Relaxed structures from a DFT study of a Ge vacancy near the interface of SiO2 on relaxed Si0.25Ge0.75(001)

They can include metastable forms and reference structures, such as a clean host or a free molecule. Learned potentials proposed many of the starting structures, and made any amorphous part.

A periodic cell (Ge69H4O72Si66, charge -1, net moment 1 μB), relaxed in r2SCAN:
211
Lattice="11.2212 0 0 0 11.2212 0 0.0683 0.5976 30.4881" pbc="T T T"
O 10.543 5.529 0.071
H 2.82 8.142 0.17
O 10.801 0.456 0.324
O 3.48 0.171 0.373
Ge 6.626 1.179 0.563
Si 4.971 4.959 0.566
Si 6.744 6.542 0.611
Ge 1.697 7.206 0.644
O 5.096 9.396 0.595
Si 0.656 1.606 0.795
Si 9.594 4.489 0.9
Si 9.976 10.355 0.853
Si 2.556 0.653 1.678
Si 5.797 8.426 1.731
Ge 5.668 3.071 1.847
Ge 3.046 5.463 1.901
Ge 0.146 8.675 1.973
Ge 8.243 0.143 2.112
Ge 11.052 3.231 2.318
Ge 8.265 5.827 2.274
Ge 3.326 2.842 2.625
Ge 4.298 7.125 3.282
Ge 1.65 10.132 3.283
Ge 9.829 7.306 3.421
Ge 6.824 9.921 3.422
Ge 9.681 1.604 3.485
Ge 7.019 4.217 3.572
Ge 0.026 5.555 4.508
Ge 0.027 0.137 4.716
Si 2.927 8.589 4.694
Ge 5.587 5.699 4.838
Si 8.393 8.644 4.828
Ge 5.3 0.352 4.868
Si 3.462 2.372 4.941
Si 8.405 2.906 4.986
Ge 1.441 7.078 5.95
Ge 1.521 1.504 6.116
Si 9.875 4.35 6.138
Si 9.868 9.944 6.142
Si 4.271 4.226 6.212
Ge 7.079 7.129 6.163
Si 4.2 9.91 6.203
Ge 7.001 1.482 6.258
Ge 0.081 2.958 7.502
Ge 2.82 5.692 7.475
Ge 0.051 8.49 7.479
Ge 8.493 5.709 7.57
Ge 5.648 8.546 7.551
Ge 2.801 11.258 7.616
Ge 8.5 11.306 7.579
Ge 5.672 2.94 7.678
Ge 4.213 7.122 8.936
Ge 4.202 1.515 9.015
Ge 9.891 1.551 8.963
Ge 1.453 4.325 8.977
Ge 9.851 7.157 8.982
Ge 1.415 9.859 9.026
Ge 7.069 9.922 8.993
Ge 7.112 4.324 9.054
Si 8.527 2.929 10.397
Si 2.85 2.955 10.387
Ge 5.614 5.726 10.384
Ge 11.231 5.702 10.387
Si 2.864 8.507 10.389
Si 8.45 8.551 10.38
Ge 5.649 11.334 10.408
Ge 11.242 11.323 10.411
Si 4.247 9.909 11.746
Si 9.804 9.926 11.744
Ge 1.47 1.569 11.785
Ge 7.105 1.561 11.782
Si 4.219 4.325 11.764
Si 9.853 4.297 11.789
Ge 1.46 7.102 11.764
Ge 7.036 7.157 11.764
Ge 8.435 5.697 13.134
Ge 11.192 8.511 13.082
Ge 2.92 11.349 13.137
Ge 0.044 2.971 13.223
Ge 5.673 3.018 13.152
Ge 2.835 5.669 13.21
Ge 5.601 8.543 13.192
Ge 8.488 11.33 13.193
Ge 1.397 9.934 14.409
Ge 4.352 1.573 14.572
Ge 9.849 1.575 14.634
Ge 9.839 7.066 14.551
Ge 4.146 7.156 14.626
Ge 7.088 9.894 14.591
Ge 1.46 4.305 14.738
Ge 7.006 4.437 14.671
Si 8.52 8.507 15.939
Si 2.673 8.573 15.904
Si 2.903 2.843 16.048
Si 8.434 3.002 15.979
Ge 0.096 11.327 15.952
Ge 5.765 11.343 16.009
Ge 11.248 5.795 16.131
Ge 5.576 5.9 16.135
Ge 3.773 10.343 17.033
Si 2.053 0.837 17.132
Si 10.318 9.503 17.117
Si 0.842 7.822 17.237
Si 7.225 1.54 17.34
Si 4.279 4.283 17.38
Si 7.06 7.377 17.426
Ge 9.897 4.197 17.487
H 10.911 3.156 17.987
O 8.443 0.912 18.289
O 7.723 6.269 18.41
O 6.49 8.55 18.45
Si 5.565 2.662 18.546
O 3.305 5.078 18.491
H 3.96 9.982 18.503
O 9.912 9.946 18.662
O 1.877 0.794 18.797
O 1.045 7.702 18.887
O 4.385 1.603 18.994
Si 8.882 5.501 19.228
Si 9.023 11.091 19.383
O 0.894 5.219 19.645
Si 2.942 1.589 19.724
Si 2.388 4.629 19.749
O 2.288 3.046 19.844
O 9.951 6.617 19.754
O 6.253 3.17 19.926
Si 0.332 6.71 19.948
Si 6.653 9.172 19.939
O 7.708 10.39 20.031
O 9.966 0.629 20.487
O 8.166 4.842 20.537
O 5.207 9.701 20.483
Si 6.717 4.272 20.993
O 5.575 5.42 21.031
O 7.151 8.026 20.99
O 3.194 1.017 21.2
O 2.979 5.139 21.153
O 3.98 7.519 21.286
O 0.678 7.186 21.447
Si 4.224 5.978 21.708
Si 4.421 9.009 21.731
Si 10.559 11.496 21.967
O 3.127 9.844 22.197
O 10.049 9.985 22.195
O 0.952 11.475 22.198
O 6.847 3.514 22.401
Si 2.561 11.36 22.387
Si 6.936 8.014 22.598
O 5.546 8.82 22.911
Si 0.5 6.902 23.022
O 9.922 1.281 23.058
O 6.878 6.493 23.123
O 10.995 5.481 23.287
O 4.21 5.808 23.317
O 8.146 8.691 23.381
Si 9.669 9.149 23.511
O 10.745 7.986 23.694
O 3.104 0.654 23.823
O 1.92 6.986 23.768
Si 6.571 3.084 23.928
O 5.213 2.231 24.078
Si 9.361 1.987 24.404
O 7.753 2.087 24.382
O 9.955 3.468 24.474
Si 3.206 6.334 24.482
Si 10.16 5.045 24.607
Si 7.162 5.956 24.632
O 6.537 4.466 24.793
O 8.762 5.838 24.771
O 9.697 10.045 24.816
Si 4.068 1.419 24.885
O 2.793 5.09 25.409
O 3.942 7.472 25.358
O 3.158 2.51 25.641
O 9.787 1.195 25.747
O 6.535 7.06 25.653
O 11.03 5.386 25.916
Si 10.224 10.891 26.048
O 4.716 11.646 26
O 0.616 10.797 26.174
Si 3.241 3.915 26.419
Si 5.189 7.662 26.379
O 5.22 9.218 26.844
O 4.72 4.2 26.997
Si 4.487 10.62 27.255
O 9.587 10.265 27.395
O 2.886 10.425 27.416
Si 10.782 5.171 27.497
Si 1.421 11.062 27.564
O 2.28 3.852 27.692
O 4.983 6.75 27.693
O 1.387 1.422 27.836
O 10.951 3.59 27.856
O 9.293 5.673 27.88
Si 5.295 5.212 28.118
O 6.874 4.902 28.211
Si 1.136 2.928 28.342
O 0.658 6.07 28.284
Si 10.312 9.736 28.747
O 5.008 11.185 28.697
O 0.616 10.325 28.759
O 10.471 8.145 28.861
Si 8.134 5.539 29
O 4.598 5.003 29.549
Si 0.243 7.031 29.536
O 7.655 6.974 29.641
H 7.395 2.328 29.811
O 1.225 2.997 29.937
O 9.428 10.281 29.977
O 8.643 4.537 30.184
Si 4.994 11.43 30.338

A periodic cell (Ge69H4O72Si66, charge -1, net moment 1 μB), relaxed in r2SCAN:
211
Lattice="11.2212 0 0 0 11.2212 0 0.0683 0.5976 30.4881" pbc="T T T"
O 10.571 5.586 0.091
O 3.522 0.026 0.4
Ge 6.667 1.208 0.519
Ge 1.778 7.4 0.479
O 5.273 9.368 0.514
O 11.114 0.64 0.609
Si 4.71 4.899 0.701
Si 6.626 6.401 0.662
Si 9.637 4.556 0.937
Si 10.137 10.554 0.872
Si 1.009 1.776 1.067
Si 5.848 8.368 1.688
Si 2.778 0.445 1.842
Ge 5.671 3.013 1.892
Ge 0.142 8.69 1.863
Ge 2.721 5.59 1.953
Ge 8.319 0.217 2.064
Ge 8.229 5.817 2.288
Ge 11.107 3.401 2.479
Ge 4.244 7.163 3.151
Ge 4.224 1.636 3.315
Ge 9.883 7.264 3.313
Ge 7.067 9.768 3.286
Ge 1.592 10.031 3.28
Ge 9.701 1.655 3.501
Ge 7.02 4.199 3.582
Ge 11.157 5.418 4.423
Si 2.913 8.535 4.643
Ge 0.024 0.135 4.698
Ge 5.534 5.733 4.741
Ge 5.58 11.236 4.66
Si 2.867 2.958 4.786
Si 8.501 8.558 4.796
Si 8.37 2.881 5.004
Ge 1.448 6.982 5.867
Ge 1.444 1.552 6.104
Ge 7.055 7.121 6.094
Si 4.198 9.888 6.101
Si 9.876 9.933 6.117
Ge 6.962 1.4 6.18
Si 4.204 4.314 6.158
Si 9.82 4.306 6.157
Ge 0.037 8.435 7.404
Ge 0.019 2.934 7.529
Ge 5.591 2.892 7.543
Ge 2.805 5.711 7.491
Ge 8.448 5.72 7.536
Ge 5.629 8.544 7.498
Ge 2.835 11.298 7.508
Ge 8.475 11.279 7.55
Ge 4.207 7.138 8.919
Ge 9.832 7.143 8.95
Ge 1.442 9.844 8.91
Ge 4.184 1.515 8.98
Ge 9.843 1.519 8.96
Ge 1.431 4.312 8.961
Ge 7.058 4.271 8.957
Ge 7.047 9.9 8.963
Ge 5.598 5.695 10.331
Ge 0.023 11.28 10.346
Si 2.83 2.942 10.365
Si 8.478 2.915 10.361
Ge 11.211 5.691 10.365
Si 2.854 8.519 10.354
Si 8.434 8.536 10.352
Ge 5.633 11.326 10.374
Ge 1.453 1.537 11.747
Si 4.204 4.314 11.736
Ge 1.443 7.104 11.732
Ge 7.022 7.129 11.726
Si 4.232 9.908 11.722
Si 9.801 9.906 11.709
Ge 7.079 1.551 11.763
Si 9.822 4.282 11.751
Ge 5.652 3.011 13.135
Ge 8.421 5.684 13.112
Ge 11.176 8.498 13.067
Ge 2.904 11.336 13.12
Ge 11.241 2.948 13.18
Ge 2.823 5.667 13.179
Ge 5.588 8.526 13.159
Ge 8.483 11.318 13.159
Ge 1.385 9.918 14.399
Ge 9.82 7.053 14.538
Ge 4.334 1.563 14.553
Ge 9.839 1.558 14.613
Ge 4.137 7.145 14.612
Ge 7.079 9.881 14.562
Ge 1.439 4.293 14.699
Ge 6.996 4.429 14.653
Si 8.501 8.496 15.93
Si 2.661 8.558 15.899
Ge 0.087 11.313 15.943
Si 2.88 2.833 16.022
Si 8.426 2.991 15.957
Ge 5.759 11.337 15.988
Ge 11.237 5.781 16.113
Ge 5.575 5.895 16.127
Ge 3.77 10.332 17.02
Si 2.046 0.829 17.124
Si 10.308 9.483 17.104
Si 0.833 7.801 17.244
Si 7.226 1.534 17.328
Si 4.27 4.264 17.345
Si 7.056 7.371 17.448
Ge 9.896 4.176 17.47
H 10.913 3.131 17.957
O 8.455 0.905 18.261
O 7.741 6.252 18.404
Si 5.553 2.651 18.527
O 3.322 5.07 18.469
O 6.5 8.521 18.505
H 3.969 9.969 18.489
O 9.891 9.92 18.647
O 1.877 0.797 18.79
O 1.03 7.675 18.897
O 4.396 1.567 18.979
Si 8.888 5.469 19.226
Si 9.023 11.084 19.363
O 0.917 5.185 19.63
Si 2.957 1.572 19.719
Si 2.421 4.623 19.739
O 2.338 3.041 19.848
O 9.961 6.568 19.774
O 6.177 3.226 19.91
Si 0.343 6.664 19.961
Si 6.665 9.179 19.981
O 7.7 10.416 20.023
O 9.983 0.612 20.458
O 8.16 4.806 20.527
O 5.217 9.707 20.523
Si 6.686 4.303 20.981
O 5.609 5.511 21.032
O 3.019 5.153 21.133
O 7.2 8.084 21.068
O 3.196 1.001 21.197
O 3.966 7.552 21.337
O 0.702 7.092 21.472
Si 4.238 6.008 21.719
Si 4.43 9.033 21.782
Si 10.553 11.475 21.945
O 10.072 9.95 22.161
O 0.943 11.493 22.205
O 3.135 9.867 22.251
O 6.752 3.548 22.392
Si 2.553 11.382 22.407
Si 6.97 8.078 22.677
O 9.859 1.241 23.017
O 5.555 8.848 22.963
Si 0.521 6.847 23.057
O 6.931 6.552 23.193
O 4.228 5.804 23.325
O 11.055 5.426 23.397
O 8.157 8.794 23.479
Si 9.72 9.157 23.516
O 10.719 7.924 23.657
O 3.076 0.707 23.838
O 1.937 6.973 23.814
Si 6.511 3.115 23.923
O 5.106 2.356 24.131
O 7.635 2.017 24.289
Si 9.245 1.964 24.328
O 9.772 3.467 24.354
Si 3.218 6.279 24.51
Si 10.141 4.986 24.663
Si 7.209 5.98 24.691
O 6.602 4.477 24.813
O 8.812 5.892 24.85
O 9.951 10.07 24.788
Si 4.044 1.43 24.928
O 2.794 4.99 25.372
O 3.952 7.367 25.447
O 9.666 1.225 25.7
O 6.555 7.045 25.734
O 3.123 2.421 25.811
O 4.783 11.612 25.946
O 10.985 5.105 26.024
Si 10.278 10.993 26.036
O 0.659 11.124 26.224
Si 3.21 3.888 26.477
Si 5.196 7.608 26.463
O 5.19 9.18 26.88
O 4.686 4.193 27.052
Si 4.523 10.63 27.236
O 9.64 10.312 27.354
O 2.916 10.539 27.393
Si 10.734 5.137 27.62
Si 1.474 11.196 27.628
O 2.238 3.943 27.745
O 5.029 6.709 27.794
O 9.211 5.595 27.928
O 1.458 1.494 28.146
O 10.986 3.644 28.235
Si 5.254 5.152 28.227
O 0.532 6.235 28.24
O 6.812 4.739 28.357
Si 1.227 3.022 28.594
Si 10.337 9.858 28.748
O 0.682 10.295 28.706
O 5.065 11.207 28.665
O 10.311 8.275 29.006
Si 8.084 5.428 29.077
Si 0.185 7.166 29.544
O 4.5 4.948 29.633
O 7.543 6.843 29.699
H 7.449 2.303 29.755
O 9.587 10.675 29.914
O 1.508 3.152 30.174
O 8.709 4.491 30.265
Si 5.065 11.405 30.31
H 2.724 9.096 30.351

A periodic cell (Ge69H4O72Si66, charge -1, net moment 1 μB), relaxed in r2SCAN:
211
Lattice="11.2212 0 0 0 11.2212 0 0.0683 0.5976 30.4881" pbc="T T T"
O 10.658 5.331 0.039
O 3.446 0.097 0.402
O 11.124 0.431 0.49
Ge 6.668 1.169 0.485
Ge 1.734 7.362 0.479
O 5.173 9.384 0.568
Si 4.859 4.865 0.712
Si 6.722 6.444 0.659
Si 9.613 4.311 0.786
Si 10.084 10.416 0.802
Si 0.678 1.721 1.237
Si 5.88 8.415 1.701
Si 2.692 0.515 1.846
Ge 5.729 2.966 1.897
Ge 2.959 5.769 1.892
Ge 0.153 8.661 1.881
Ge 8.361 0.21 2.014
Ge 8.392 5.767 2.218
Ge 1.428 4.107 2.977
Ge 10.03 1.719 3.075
Ge 4.371 7.245 3.246
Ge 4.241 1.629 3.306
Ge 9.971 7.237 3.343
Ge 7.106 9.814 3.281
Ge 1.643 10.024 3.254
Ge 7.114 4.217 3.512
Ge 0.088 0.168 4.614
Ge 0.175 5.648 4.559
Ge 5.661 11.304 4.627
Si 8.685 2.946 4.725
Si 2.877 3.055 4.661
Ge 5.656 5.744 4.743
Si 2.996 8.621 4.674
Si 8.562 8.584 4.743
Ge 7.186 1.504 5.994
Ge 1.517 1.594 6.028
Ge 1.544 7.156 5.975
Si 4.254 4.347 6.096
Si 9.975 4.38 6.077
Ge 7.144 7.166 6.084
Si 4.3 9.975 6.097
Si 9.941 9.984 6.062
Ge 5.73 2.949 7.412
Ge 0.113 8.564 7.428
Ge 2.906 0.158 7.467
Ge 0.109 2.973 7.476
Ge 8.55 5.741 7.482
Ge 2.9 5.765 7.478
Ge 5.703 8.59 7.477
Ge 8.547 11.341 7.478
Ge 4.306 1.58 8.897
Ge 9.912 1.574 8.911
Ge 7.13 4.325 8.902
Ge 1.51 4.354 8.922
Ge 4.282 7.192 8.908
Ge 9.909 7.193 8.91
Ge 1.516 9.952 8.908
Ge 7.125 9.963 8.917
Si 2.927 2.988 10.309
Si 8.535 2.961 10.315
Ge 0.06 5.734 10.327
Ge 5.674 5.743 10.302
Si 2.911 8.579 10.328
Si 8.502 8.584 10.31
Ge 0.082 11.357 10.334
Ge 5.698 11.373 10.332
Ge 1.528 1.601 11.714
Ge 7.138 1.595 11.727
Si 9.877 4.329 11.711
Si 4.267 4.365 11.702
Ge 1.497 7.153 11.703
Ge 7.085 7.184 11.697
Si 4.291 9.96 11.694
Si 9.861 9.955 11.679
Ge 11.22 8.537 13.047
Ge 0.07 2.998 13.148
Ge 5.702 3.049 13.103
Ge 8.476 5.728 13.082
Ge 5.635 8.569 13.135
Ge 2.949 11.376 13.096
Ge 8.53 11.354 13.131
Ge 2.87 5.709 13.151
Ge 1.426 9.956 14.382
Ge 4.373 1.607 14.523
Ge 9.856 7.095 14.528
Ge 7.121 9.924 14.544
Ge 9.884 1.598 14.584
Ge 7.043 4.469 14.619
Ge 4.174 7.187 14.59
Ge 1.47 4.341 14.677
Si 8.454 3.022 15.932
Si 8.518 8.526 15.929
Si 2.688 8.589 15.891
Ge 0.114 11.343 15.926
Si 2.902 2.862 15.989
Ge 5.787 11.379 15.962
Ge 0.039 5.817 16.112
Ge 5.606 5.918 16.095
Ge 3.804 10.367 16.996
Si 2.073 0.857 17.103
Si 10.321 9.521 17.1
Si 0.849 7.839 17.249
Si 7.236 1.579 17.313
Si 4.287 4.288 17.305
Si 7.063 7.387 17.448
Ge 9.909 4.196 17.462
H 10.924 3.146 17.941
O 8.454 0.946 18.256
O 3.346 5.123 18.415
O 7.739 6.25 18.391
Si 5.548 2.682 18.517
O 6.494 8.504 18.534
H 4.012 10.01 18.465
O 9.88 9.958 18.638
O 1.902 0.814 18.77
O 1.021 7.706 18.909
O 4.426 1.572 19
Si 8.873 5.467 19.23
Si 8.995 11.109 19.354
O 0.923 5.192 19.538
Si 2.968 1.597 19.707
Si 2.436 4.659 19.672
O 2.37 3.078 19.77
O 9.955 6.565 19.764
O 6.133 3.312 19.892
Si 0.338 6.651 19.934
Si 6.638 9.193 19.998
O 7.657 10.445 19.992
O 9.931 0.624 20.476
O 8.126 4.842 20.547
O 5.174 9.695 20.526
Si 6.642 4.353 20.995
O 3.002 5.192 21.074
O 5.582 5.572 21.096
O 7.194 8.154 21.131
O 3.139 1.064 21.21
O 0.702 6.985 21.467
O 3.919 7.58 21.464
Si 4.183 6.02 21.766
Si 4.393 9.08 21.821
Si 10.492 11.468 21.959
O 10.072 9.917 22.142
O 0.88 11.543 22.215
O 3.093 9.928 22.251
O 6.668 3.568 22.394
Si 2.491 11.434 22.413
Si 6.94 8.177 22.738
O 9.733 1.178 23.044
Si 0.411 6.712 23.029
O 5.528 8.959 23
O 10.936 5.281 23.344
O 6.874 6.649 23.251
O 4.085 5.715 23.357
O 10.528 7.754 23.533
Si 9.718 9.12 23.495
O 8.119 8.915 23.551
O 2.982 0.746 23.86
Si 6.389 3.15 23.926
O 1.779 6.862 23.872
O 4.979 2.407 24.162
O 7.505 2.045 24.288
Si 9.103 1.875 24.364
O 9.732 3.337 24.507
Si 3.099 6.223 24.554
Si 10.059 4.893 24.658
Si 7.126 5.997 24.719
O 6.46 4.519 24.804
O 10.21 9.948 24.758
O 8.723 5.792 24.852
Si 3.936 1.462 24.966
O 3.867 7.378 25.386
O 2.703 4.997 25.522
O 9.389 0.998 25.688
O 6.477 7.057 25.779
O 2.997 2.412 25.882
O 10.962 5.115 25.97
Si 10.227 10.891 26.042
O 4.698 11.641 25.967
O 0.539 11.297 26.34
Si 5.079 7.624 26.441
Si 3.101 3.856 26.603
O 5.062 9.192 26.871
O 4.605 4.137 27.112
O 9.621 10.071 27.3
Si 4.426 10.653 27.251
O 2.82 10.601 27.416
Si 10.72 5.139 27.563
Si 1.377 11.229 27.727
O 4.842 6.713 27.756
O 2.2 3.863 27.934
O 9.225 5.694 27.861
O 6.791 4.895 28.147
O 10.902 3.639 28.184
Si 5.204 5.183 28.183
O 0.578 6.182 28.187
O 1.361 1.469 28.388
Si 10.296 9.689 28.727
O 0.624 10.182 28.701
O 4.985 11.19 28.691
Si 1.081 3.015 28.752
Si 8.036 5.539 28.943
O 10.314 8.121 29.073
Si 0.21 7.013 29.547
O 7.503 6.933 29.623
H 7.387 2.277 29.689
O 4.593 4.958 29.654
O 9.503 10.499 29.868
O 8.548 4.538 30.114
H 2.749 8.975 30.327
Si 4.986 11.42 30.333
O 1.123 3.217 30.36

A periodic cell (Ge69H4O72Si66), relaxed in r2SCAN:
211
Lattice="11.2212 0 0 0 11.2212 0 0.0683 0.5976 30.4881" pbc="T T T"
O 10.575 5.544 0.091
H 2.853 8.148 0.172
O 3.484 0.23 0.354
O 10.827 0.606 0.442
Ge 6.644 1.199 0.543
Si 4.956 4.967 0.54
Si 6.7 6.575 0.567
Ge 1.711 7.226 0.622
O 5.067 9.446 0.615
Si 0.725 1.727 0.881
Si 9.56 4.572 0.907
Si 10.011 10.455 0.863
Si 2.607 0.696 1.694
Si 5.791 8.452 1.71
Ge 5.716 3.103 1.818
Ge 3.046 5.467 1.881
Ge 0.165 8.715 1.936
Ge 8.247 0.181 2.115
Ge 8.203 5.889 2.257
Ge 10.974 3.337 2.415
Ge 3.41 2.857 2.64
Ge 4.317 7.116 3.261
Ge 1.666 10.149 3.265
Ge 9.803 7.345 3.361
Ge 6.833 9.933 3.407
Ge 9.673 1.613 3.533
Ge 7.031 4.229 3.57
Ge 11.094 5.494 4.462
Ge 0.042 0.132 4.715
Si 2.933 8.57 4.654
Ge 5.584 5.689 4.834
Si 8.388 8.646 4.827
Ge 5.309 0.307 4.88
Si 3.489 2.345 4.941
Si 8.359 2.884 5.01
Ge 1.47 6.989 5.862
Ge 1.539 1.484 6.112
Si 9.876 9.928 6.128
Si 4.297 4.193 6.214
Si 9.837 4.288 6.164
Ge 7.079 7.118 6.154
Si 4.194 9.867 6.201
Ge 6.988 1.438 6.282
Ge 0.042 8.418 7.415
Ge 0.095 2.927 7.504
Ge 2.827 5.644 7.457
Ge 8.484 5.701 7.57
Ge 5.65 8.521 7.552
Ge 2.809 11.23 7.609
Ge 8.513 11.276 7.584
Ge 5.674 2.905 7.693
Ge 4.214 7.088 8.922
Ge 4.2 1.483 9.024
Ge 9.899 1.521 8.962
Ge 1.455 4.303 8.976
Ge 9.857 7.13 8.975
Ge 1.42 9.801 8.981
Ge 7.07 9.898 8.991
Ge 7.118 4.293 9.053
Si 2.848 2.927 10.383
Si 8.536 2.903 10.395
Ge 5.616 5.696 10.377
Ge 11.236 5.679 10.384
Si 2.866 8.472 10.373
Si 8.453 8.527 10.372
Ge 0.027 11.27 10.387
Ge 5.656 11.309 10.411
Si 4.248 9.879 11.735
Si 9.807 9.896 11.739
Ge 1.473 1.529 11.77
Ge 7.112 1.538 11.781
Si 4.221 4.295 11.759
Si 9.859 4.273 11.784
Ge 1.463 7.078 11.761
Ge 7.04 7.131 11.755
Ge 5.677 2.995 13.149
Ge 8.439 5.674 13.126
Ge 11.194 8.485 13.081
Ge 2.925 11.32 13.128
Ge 0.046 2.937 13.209
Ge 2.84 5.644 13.203
Ge 5.603 8.517 13.184
Ge 8.495 11.305 13.188
Ge 1.4 9.912 14.404
Ge 9.838 7.042 14.55
Ge 4.356 1.546 14.563
Ge 9.853 1.552 14.631
Ge 4.15 7.131 14.621
Ge 7.089 9.872 14.584
Ge 1.461 4.277 14.726
Ge 7.011 4.42 14.664
Si 8.518 8.487 15.937
Si 2.677 8.551 15.896
Ge 0.102 11.305 15.948
Si 2.906 2.817 16.035
Si 8.438 2.986 15.97
Ge 5.769 11.323 16.006
Ge 11.249 5.768 16.124
Ge 5.584 5.882 16.13
Ge 3.779 10.319 17.028
Si 2.059 0.816 17.129
Si 10.319 9.483 17.113
Si 0.845 7.8 17.228
Si 7.232 1.528 17.334
Si 4.284 4.26 17.361
Si 7.061 7.362 17.436
Ge 9.902 4.172 17.485
H 10.916 3.127 17.973
O 8.465 0.904 18.263
O 7.728 6.243 18.402
Si 5.566 2.645 18.543
O 3.312 5.073 18.456
O 6.496 8.528 18.467
H 3.969 9.952 18.495
O 9.911 9.931 18.654
O 1.886 0.781 18.791
O 1.048 7.683 18.875
O 4.397 1.572 18.989
Si 8.886 5.479 19.228
Si 9.028 11.086 19.371
O 0.902 5.197 19.613
Si 2.952 1.577 19.719
Si 2.403 4.625 19.722
O 9.958 6.594 19.743
O 2.316 3.042 19.816
O 6.232 3.187 19.917
Si 0.34 6.684 19.934
Si 6.655 9.178 19.947
O 7.7 10.406 20.008
O 9.968 0.624 20.475
O 8.167 4.825 20.537
O 5.206 9.706 20.483
Si 6.703 4.286 20.985
O 5.589 5.46 21.016
O 7.175 8.064 21.021
O 2.996 5.148 21.119
O 3.186 1.023 21.202
O 3.974 7.537 21.299
O 0.697 7.141 21.434
Si 4.228 5.992 21.695
Si 4.418 9.026 21.739
Si 10.547 11.494 21.962
O 3.12 9.858 22.204
O 10.046 9.978 22.185
O 0.938 11.489 22.204
O 6.796 3.536 22.399
Si 2.548 11.372 22.392
Si 6.942 8.06 22.628
O 5.541 8.852 22.923
O 9.885 1.271 23.048
Si 0.498 6.866 23.008
O 6.882 6.534 23.14
O 11.004 5.441 23.287
O 4.204 5.8 23.303
O 8.134 8.752 23.434
Si 9.683 9.146 23.509
O 10.711 7.936 23.645
O 3.084 0.673 23.828
O 1.908 6.97 23.775
Si 6.532 3.111 23.928
O 5.155 2.294 24.11
Si 9.305 1.982 24.382
O 7.698 2.082 24.352
O 9.898 3.462 24.467
Si 3.203 6.317 24.472
Si 10.148 5.031 24.601
Si 7.169 5.98 24.64
O 6.542 4.49 24.798
O 8.77 5.859 24.776
O 9.838 10.026 24.817
Si 4.04 1.43 24.901
O 2.798 5.066 25.397
O 3.941 7.453 25.355
O 9.711 1.192 25.734
O 3.111 2.475 25.709
O 6.54 7.073 25.675
O 11.022 5.348 25.917
O 4.72 11.645 25.989
Si 10.245 10.928 26.051
O 0.635 10.957 26.23
Si 3.224 3.909 26.433
Si 5.179 7.659 26.381
O 5.19 9.213 26.86
O 4.715 4.178 26.996
Si 4.489 10.636 27.253
O 9.61 10.274 27.389
Si 10.77 5.195 27.498
O 2.889 10.487 27.456
Si 1.435 11.141 27.628
O 2.276 3.909 27.723
O 4.973 6.739 27.694
O 10.953 3.632 27.931
O 9.279 5.696 27.878
O 1.414 1.476 28.022
Si 5.284 5.199 28.106
O 6.863 4.889 28.226
O 0.625 6.146 28.26
Si 1.149 3.006 28.428
O 5.034 11.205 28.694
Si 10.316 9.792 28.763
O 0.631 10.34 28.786
Si 8.12 5.55 28.99
O 10.42 8.203 28.955
O 4.582 4.988 29.54
Si 0.228 7.074 29.536
O 7.639 6.989 29.625
H 7.435 2.34 29.803
O 1.227 3.158 30.03
O 9.458 10.439 29.967
O 8.647 4.571 30.194
Si 4.996 11.464 30.322
